amorphous indium gallium zinc oxide with an atomic ratio of In:Ga:Zn = 3:1:2, In atom (bonded to 5 O; to 6 O without the defect; 2.19 Å from the defect) at an O vacancy (charge +2; the missing O was bonded to 2 In and 2 Zn; nearest metals Zn at 1.9 Å, In at 2.2 Å, In at 2.3 Å, Zn at 2.5 Å and In at 3.6 Å)
functional: LAK on r²SCAN geometries
remark: such values missed their lab check, which had only other elements; a learned potential made the glass; the sign means little, as η is near 1
¹¹⁵In C_Q: -311 MHz

amorphous InGaZnO4 quenched at 270 K/ps, Zn atom (bonded to 4 O at 1.90 to 2.07 Å), undefected host, quenched structure no. 1
functional: r²SCAN with semicore states
remark: such values missed their lab check; a learned potential made the glass
⁶⁷Zn NQCC (C_Q): -25.4 MHz

third transition state in the aqueous cleavage of the Si-N bond of SiH2(NH2)-NHSiH3 (a cluster model of hydrogen-rich nitride or polysilazane) by HF2⁻, 3 further explicit waters, etchant at 1 mol/L, associative path; at this point: H transfer
functional: ωB97M-V/SMD//B3LYP-D4
Wiberg bond order (WBO) of the silicon–nitrogen bond to the leaving group: 0.51
IAO-derived charge of the silicon center: 1.35 e
q_IAO(leaving N): -1.06 e

the reaction Ti(Cp)* → Ti* + (Cp)* on Si-terminated C49-TiSi2(021) (axes a < c < b)
functional: harmonic transition-state theory on RPBE//rev-vdW-DF2
remark: no saddle, and the path may rise further
log10 k_fwd (s⁻¹) at 200 °C: -10.0
log10 k_fwd (s⁻¹) at 300 °C: -5.9
log10 k_fwd (s⁻¹) at 400 °C: -3.1
log10 of the reverse rate coefficient in s⁻¹ per surface site at 300 °C, for unit coverages of the reacting species: 13.1

reaction Ru(C6H6)(chd)* → Ru(cyclo[CH2CHCHCHCHCH])(C6H6)* + H* on Ru(0001) precovered with 7.5 NH per nm², 1.59 nm² cell, chd: 1,3-cyclohexadiene
functional: optB88-vdW//rev-vdW-DF2
remark: the same calculation in rev-vdW-DF2 missed its lab check on clean surfaces' barriers; it binds differently on the clean surface
change in apparent activation energy relative to the clean surface, both measured from the gas phase: 0.49 eV

gas-phase reaction Ta(CF3)Cl4 → TaCl4 + CF3
functional: a collision-limit estimate on PBE0-D3(BJ)
remark: not checked against measurements
log₁₀ of the upper-bound high-pressure-limit rate coefficient in s⁻¹ at 200 °C: -1.6
log₁₀ of the upper-bound high-pressure-limit rate coefficient in s⁻¹ at 300 °C: 2.0
log₁₀ of the upper-bound high-pressure-limit rate coefficient in s⁻¹ at 400 °C: 4.5

elementary step MoOCl4* → MoOCl3* + Cl* on the Si termination of tetragonal MoSi2(112) at 12.1 nm⁻² O precoverage, simulation cell of 1.24 nm² in the surface plane
functional: harmonic transition-state theory on RPBE//rev-vdW-DF2
remark: the layer has a lower arrangement that the search missed; the surface itself rearranges; may include a further rebuilding of the surface; any barrier to entering the layer is left out
log10 γ (reaction probability per gas-phase collision with the surface, no blocking by the layer, 300 °C): -0.5

gallium(III) nitride (GaN), Li_Ga–Li_i pair, charge -1, Cs symmetry, local vibrational mode: the 7th highest of 9 found about its light atoms, mostly of atoms other than the defect's Li and Li, in a phonon gap
functional: r2SCAN
remark: its lab check passed, but had no case like this; further local modes may be missing
harmonic vibrational wavenumber: 454 cm-1
harmonic wavenumber (⁶Li in place of ⁷Li at both of the defect's Li): 456 cm-1
harmonic wavenumber after ¹⁴N → ¹⁵N isotope substitution at an N site 1.90 Å from the defect Li atom: 446 cm-1

BH3* → BH2* + H* on Mo(110) precovered with 8.0 O/nm², simulation cell of 1.12 nm² in the surface plane
functional: rev-vdW-DF2
remark: not checked against measurements; the layer rearranges into a higher form than its reference, and a lower one may exist
energy change of the surface reaction, each species adsorbed on its own: -0.19 eV

gaseous Sn(thd)2, thd: 2,2,6,6-tetramethyl-3,5-heptanedionato
functional: PBE0-D3(BJ)
minimum Sn-O distance from the central atom to a ligand: 2.136 Å
max. Sn-O bond length (central atom to ligand): 2.261 Å
q(Sn) of the central atom, IAO: 0.98 e
q(Sn) of the central atom from Bader analysis: 1.46 e

Ga–P bond cleavage in Ga(OH)2(H2O)-PH2 (a cluster model of GaP) by HF in aqueous solution, pathway with the entering group first bound to the metal, at 1 M etchant with 6 more explicit waters
functional: r²SCAN-D4/SMD//B3LYP-D4
remark: this method missed its lab check; in ωB97M-V/SMD it lies below a neighboring minimum, so is no barrier from that side; includes the metal's uptake of water; the metal may hold too few waters
ΔG(TS3, Ga–P cleavage) vs. separated reactants at 25 °C: -23.6 kJ/mol

breaking of the silicon–silicon bond in SiH(GeH3)2-SiH3 (a molecular model of SiGe) by the OH⁻ ion in water, with 3 extra explicit water molecules and 1 M etchant, via an associative route
functional: ωB97M-V/SMD//B3LYP-D4
remark: this method missed its lab check; the change with temperature is unreliable
overall free-energy barrier ΔG‡ (80 °C, largest climb from the reactants or any earlier minimum): 72.1 kJ/mol
log10 of the Eyring rate constant per bond (s⁻¹) at 80 °C and 1 M etchant: 2.2

otherwise H-covered Si(001)-2×1 with rebonded SB steps, reaction PH3(g) → PH2* + H* (dissociative adsorption) at the two atoms of the upper terrace's last dimer (bare Si and bare Si), 4.73 nm² cell
functional: rev-vdW-DF2//r²SCAN+rVV10
remark: r2SCAN+rVV10 missed its lab check on barriers
forward reaction barrier from the adsorbed state: 0.53 eV
apparent barrier referenced to separated reactants: -0.31 eV
Ea,rev: 1.85 eV

amorphous indium gallium zinc oxide with an atomic ratio of In:Ga:Zn = 3:2:1, O atom (bonded to 1 In, 1 Ga and 1 Zn; 3.79 Å from the defect) at an O vacancy (charge +2; the missing O was bonded to 2 In and 1 Zn; nearest metals In at 2.3 Å, In at 2.6 Å, Zn at 2.8 Å, Ga at 2.9 Å and Ga at 3.4 Å)
functional: r2SCAN
remark: such values missed their lab check; a learned potential made the glass
¹⁷O QCC (C_Q): -3.54 MHz
asymmetry parameter of the nuclear quadrupole interaction: 0.57

decomposition of surface-bound CNC(CH3)NCHO to surface-bound CNC(CH3)NCO and hydrogen adatom on Ir(111)
functional: optB88-vdW//rev-vdW-DF2
remark: the same calculation in rev-vdW-DF2 missed its lab check
activation energy from the adsorbed reactant: 0.78 eV

clean NiSi(010) surface (indexed in Pnma with b as the shortest axis), N atom (bonded to H and 2 C, and to Si of the surface) of intact adsorbed HNEt2, adsorbed at an areal density of 0.89/nm²
functional: r²SCAN ΔSCF on r²SCAN+rVV10 geometries
remark: not checked against measurements; the thin slab distorts; the surface is metastable, as it has a lower form
core-level N 1s binding-energy shift (relative to N bonded to H and 2 C in gaseous HNEt2, after adding the adsorbate-free surface's work function): 0.98 eV
initial-state part of the N 1s shift (relative to N bonded to H and 2 C in gaseous HNEt2, after adding the adsorbate-free surface's work function): 3.79 eV
final-state (screening) part of the N 1s shift (relative to N bonded to H and 2 C in gaseous HNEt2, after adding the adsorbate-free surface's work function): -2.81 eV